- Ga$_{2}$B$_{4}$AsSb$_{5}$ (Pmm2, No. 25): PET-OMAD-S (machine-learned potential) mean atomic volume 20 Å^3/atom
- RbCuH2 (Fd-3m): LDA mean atomic volume 13 Å^3/atom